Computed values

Within r²SCAN + T-matrix and Boltzmann transport, the aluminum monovacancy (V_Al) in zinc blende aluminum monophosphide in F-43m (charge state -3, free-carrier scattering neglected, defect concentration 1 × 10²⁰ cm⁻³) (remark: this method missed its lab check on dopants that give free carriers; the defect's scattering is probably a little low; the change in the bonds probably reaches beyond the atoms calculated; a lower structure may have been missed; this charge state may not be the stable one) is found to have a lattice thermal conductivity κL at 200 K of 62.0 W/(m K), a lattice thermal conductivity κL at 400 K of 35.5 W/(m K) and a lattice thermal conductivity κL at 600 K of 25.8 W/(m K). Within r²SCAN + T-matrix and Boltzmann transport, a Ta dopant on an In site in rhombohedral IGZO (ZnInGaO₄) in R3m (orientationally averaged, ordered configuration, 1×10²⁰ cm⁻³ defects in the +2 charge state, without scattering by free carriers) (remark: this method missed its lab check on dopants that give free carriers; the defect's scattering is probably a little low; the real, disordered material conducts heat much less well) is found to have a lattice thermal conductivity κL at 200 K of 32.3 W/(m K), a lattice thermal conductivity κL at 400 K of 14.7 W/(m K) and a lattice thermal conductivity κL at 600 K of 9.70 W/(m K). Within HSE06 (partly with r²SCAN force constants) + T-matrix and Boltzmann transport, a Sn dopant on a Hf site in baddeleyite-type hafnium(IV) oxide (direction-averaged, q = -2, n_def = 1e20 cm⁻³, carrier-phonon scattering not included) (remark: the same calculation in r2SCAN missed its lab check on dopants that give free carriers; the defect's scattering is probably a little low; the host's anharmonic force constants fit less well than usual) is found to have a lattice thermal conductivity κL at 200 K of 16.0 W/(m K), a lattice thermal conductivity κL at 400 K of 8.33 W/(m K) and a lattice thermal conductivity κL at 600 K of 5.83 W/(m K). The As interstitial in corundum (aluminum(III) oxide) (direction-averaged, q = +3, n_def = 1e20 cm⁻³, carrier-phonon scattering not included) was studied in HSE06 (partly with r²SCAN force constants) + T-matrix and Boltzmann transport (remark: the same calculation in r2SCAN missed its lab check on dopants that give free carriers; the defect's scattering is probably a little low), where its lattice thermal conductivity κL at 200 K equals 39.1 W/(m K), its lattice thermal conductivity κL at 400 K equals 18.7 W/(m K) and its lattice thermal conductivity κL at 600 K equals 13.2 W/(m K). Within PBEsol (partly with r²SCAN force constants) + T-matrix and Boltzmann transport, a substitutional Ca dopant in germanium (Ge) (1E20 defects/cm3 of charge -2, Ca shifted off its lattice site (interstitial-like, adjacent vacancy), phonon scattering by carriers not included) (remark: the same calculation in r2SCAN missed its lab check on dopants that give free carriers; from a small supercell, whose images affect the defect strongly; the host's gap nearly or wholly closes in this functional; rough, as an atom is too loosely held to be harmonic; sensitive to a small gap between the defect's levels) is found to have a lattice thermal conductivity κL at 200 K of 24.7 W/(m K), a lattice thermal conductivity κL at 400 K of 15.5 W/(m K) and a lattice thermal conductivity κL at 600 K of 11.4 W/(m K). Fe on Zn's site in wurtzite ZnO in P63mc (charge +1, 5 unpaired electrons, no free-carrier scattering, 1e20 defects/cm³, averaged over directions) was studied in HSE06 (partly with r²SCAN force constants) + T-matrix and Boltzmann transport (remark: the same calculation in r2SCAN missed its lab check on dopants that give free carriers; the defect's scattering is probably a little low; leaves out scattering by the defect's spin or reorientation), where its lattice thermal conductivity κL at 200 K equals 83.9 W/(m K), its lattice thermal conductivity κL at 400 K equals 35.0 W/(m K) and its lattice thermal conductivity κL at 600 K equals 21.1 W/(m K). Within PBEsol (partly with r²SCAN force constants) + T-matrix and Boltzmann transport, a P dopant on an O site in corundum-type gallium sesquioxide (direction-averaged, q = -1, n_def = 1e20 cm⁻³, carrier-phonon scattering not included) (remark: the same calculation in r2SCAN missed its lab check on dopants that give free carriers; the defect's scattering is probably a little low) is found to have a lattice thermal conductivity κL at 200 K of 18.3 W/(m K), a lattice thermal conductivity κL at 400 K of 9.21 W/(m K) and a lattice thermal conductivity κL at 600 K of 6.35 W/(m K). Within r²SCAN + T-matrix and Boltzmann transport, an Ir dopant on a Si site in 3C-carborundum in F-43m (charge state +1, free-carrier scattering neglected, defect concentration 1 × 10²⁰ cm⁻³) (remark: this method missed its lab check on dopants that give free carriers; the defect's scattering is probably a little low) is found to have a lattice thermal conductivity κL at 200 K of 210 W/(m K), a lattice thermal conductivity κL at 400 K of 148 W/(m K) and a lattice thermal conductivity κL at 600 K of 112 W/(m K). Within HSE06 (partly with r²SCAN force constants) + T-matrix and Boltzmann transport, the Al interstitial in cubic diamond (carbon) (charge state -1, free-carrier scattering neglected, defect concentration 1 × 10²⁰ cm⁻³) (remark: the same calculation in r2SCAN missed its lab check on dopants that give free carriers; from a small supercell, whose images affect the defect strongly) is found to have a lattice thermal conductivity κL at 200 K of 1160 W/(m K), a lattice thermal conductivity κL at 400 K of 421 W/(m K) and a lattice thermal conductivity κL at 600 K of 338 W/(m K). Within HSE06 (partly with r²SCAN force constants) + T-matrix and Boltzmann transport, the Cl interstitial in aluminium nitride (AlN) (direction-averaged, q = +1, n_def = 1e20 cm⁻³, carrier-phonon scattering not included) (remark: the same calculation in r2SCAN missed its lab check on dopants that give free carriers; the defect's scattering is probably a little low) is found to have a lattice thermal conductivity κL at 200 K of 184 W/(m K), a lattice thermal conductivity κL at 400 K of 104 W/(m K) and a lattice thermal conductivity κL at 600 K of 75.4 W/(m K). Within r²SCAN + T-matrix and Boltzmann transport, a Si dopant on a P site in indium monophosphide (InP) (charge state -1, free-carrier scattering neglected, defect concentration 1 × 10²⁰ cm⁻³) (remark: this method missed its lab check on dopants that give free carriers; the defect's scattering is probably a little low; the change in the bonds probably reaches beyond the atoms calculated) is found to have a lattice thermal conductivity κL at 200 K of 76.3 W/(m K), a lattice thermal conductivity κL at 400 K of 35.4 W/(m K) and a lattice thermal conductivity κL at 600 K of 21.2 W/(m K). Within HSE06 (partly with r²SCAN force constants) + T-matrix and Boltzmann transport, a P dopant on an As site in indium monoarsenide (InAs) (charge state 0, 1×10²⁰ defects per cm³) (remark: the same calculation in r2SCAN missed its lab check) is found to have a lattice thermal conductivity κL at 200 K of 39.4 W/(m K), a lattice thermal conductivity κL at 400 K of 17.8 W/(m K) and a lattice thermal conductivity κL at 600 K of 10.9 W/(m K). Within PBEsol (partly with r²SCAN force constants) + T-matrix and Boltzmann transport, Si on In's site in bixbyite In2O3 in Ia-3 (S6-symmetric In site, charge +1, no free-carrier scattering, 1e20 defects/cm³) (remark: the same calculation in r2SCAN missed its lab check on dopants that give free carriers; the defect's scattering is probably a little low) is found to have a lattice thermal conductivity κL at 200 K of 19.3 W/(m K), a lattice thermal conductivity κL at 400 K of 8.67 W/(m K) and a lattice thermal conductivity κL at 600 K of 5.85 W/(m K). Within HSE06 (partly with r²SCAN force constants) + T-matrix and Boltzmann transport, C on O's site in MgO in Fm-3m (charge +4, C relaxed off the site, like an interstitial beside a vacancy, no free-carrier scattering, 1e20 defects/cm³) (remark: the same calculation in r2SCAN missed its lab check on dopants that give free carriers; the defect's scattering is probably a little low) is found to have a lattice thermal conductivity κL at 200 K of 45.6 W/(m K), a lattice thermal conductivity κL at 400 K of 26.3 W/(m K) and a lattice thermal conductivity κL at 600 K of 18.5 W/(m K). Fe on B's site in cubic BAs in F-43m (neutral, 1 unpaired electron, 1e20 defects/cm³) was studied in PBEsol (partly with r²SCAN force constants) + T-matrix and Boltzmann transport (remark: the same calculation in r2SCAN missed its lab check; leaves out scattering by the defect's spin or reorientation; rough, as its spin state depends on the k-points), where its lattice thermal conductivity κL at 200 K equals 89.8 W/(m K), its lattice thermal conductivity κL at 400 K equals 76.7 W/(m K) and its lattice thermal conductivity κL at 600 K equals 66.5 W/(m K). An Au dopant on a Si site in zinc blende GeSi in F-43m (ordered approximant, net defect charge -1 e, 1×10²⁶ defects/m³, e-ph scattering omitted) was studied in HSE06 (partly with r²SCAN force constants) + T-matrix and Boltzmann transport (remark: the same calculation in r2SCAN missed its lab check on dopants that give free carriers; rough, as its electronic state depends on the k-points; the real, disordered material conducts heat much less well; the force constants are rough), where its lattice thermal conductivity κL at 200 K equals 36.0 W/(m K), its lattice thermal conductivity κL at 400 K equals 23.3 W/(m K) and its lattice thermal conductivity κL at 600 K equals 18.5 W/(m K). A H dopant on an As site in gallium monoarsenide (GaAs) (1×10²⁰ cm⁻³ defects in the +2 charge state, H displaced from the lattice site on relaxation, without phonon–carrier scattering) was studied in HSE06 (partly with r²SCAN force constants) + T-matrix and Boltzmann transport (remark: the same calculation in r2SCAN missed its lab check on dopants that give free carriers; the defect's scattering is probably a little low; rough, as an atom is too loosely held to be harmonic), where its lattice thermal conductivity κL at 200 K equals 19.2 W/(m K), its lattice thermal conductivity κL at 400 K equals 12.5 W/(m K) and its lattice thermal conductivity κL at 600 K equals 9.59 W/(m K). The N interstitial in elemental silicon (Si) (1 × 10²⁰ cm⁻³ neutral defects, each with 1 unpaired spin) was studied in PBEsol (partly with r²SCAN force constants) + T-matrix and Boltzmann transport (remark: the same calculation in r2SCAN missed its lab check; leaves out scattering by the defect's spin or reorientation; from a small supercell, whose images affect the defect strongly), where its lattice thermal conductivity κL at 200 K equals 115 W/(m K), its lattice thermal conductivity κL at 400 K equals 56.5 W/(m K) and its lattice thermal conductivity κL at 600 K equals 38.5 W/(m K). Within HSE06 (partly with r²SCAN force constants) + T-matrix and Boltzmann transport, the Zn interstitial in gallium monophosphide (GaP) (charge state +2, free-carrier scattering neglected, defect concentration 1 × 10²⁰ cm⁻³) (remark: the same calculation in r2SCAN missed its lab check on dopants that give free carriers; the defect's scattering is probably a little low) is found to have a lattice thermal conductivity κL at 200 K of 59.9 W/(m K), a lattice thermal conductivity κL at 400 K of 33.0 W/(m K) and a lattice thermal conductivity κL at 600 K of 23.7 W/(m K). Within PBEsol (partly with r²SCAN force constants) + T-matrix and Boltzmann transport, the Fe interstitial in aluminium arsenide (AlAs) (neutral charge state, spin moment 2 μB, defect density 1×10²⁰ cm⁻³) (remark: the same calculation in r2SCAN missed its lab check; leaves out scattering by the defect's spin or reorientation) is found to have a lattice thermal conductivity κL at 200 K of 54.2 W/(m K), a lattice thermal conductivity κL at 400 K of 30.0 W/(m K) and a lattice thermal conductivity κL at 600 K of 20.5 W/(m K). An Er dopant on a Si site in β-trisilicon tetranitride in P6₃/m (direction-averaged, q = -1, n_def = 1e20 cm⁻³, carrier-phonon scattering not included) was studied in PBEsol (partly with r²SCAN force constants) + T-matrix and Boltzmann transport (remark: the same calculation in r2SCAN missed its lab check on dopants that give free carriers; the defect's scattering is probably a little low; this method makes the pure crystal's conductivity far too high), where its lattice thermal conductivity κL at 200 K equals 48.9 W/(m K), its lattice thermal conductivity κL at 400 K equals 36.4 W/(m K) and its lattice thermal conductivity κL at 600 K equals 28.9 W/(m K). A Fe dopant on a Ga site in gallium mononitride (GaN) (defect conc. 1E20/cm³, zero charge, 5 unpaired e⁻, directional avg.) was studied in PBEsol (partly with r²SCAN force constants) + T-matrix and Boltzmann transport (remark: the same calculation in r2SCAN missed its lab check; leaves out scattering by the defect's spin or reorientation), where its lattice thermal conductivity κL at 200 K equals 321 W/(m K), its lattice thermal conductivity κL at 400 K equals 145 W/(m K) and its lattice thermal conductivity κL at 600 K equals 91.8 W/(m K). The O interstitial in c-boron monophosphide (charge state 0, 1×10²⁰ defects per cm³) was studied in HSE06 (partly with r²SCAN force constants) + T-matrix and Boltzmann transport (remark: the same calculation in r2SCAN missed its lab check; from a small supercell, whose images affect the defect strongly), where its lattice thermal conductivity κL at 200 K equals 419 W/(m K), its lattice thermal conductivity κL at 400 K equals 183 W/(m K) and its lattice thermal conductivity κL at 600 K equals 126 W/(m K).